Formula  Symmetry  Theory  Average volume per atom [Å^3/atom]
Mg2Zn3Ga  Cm  r²SCAN  17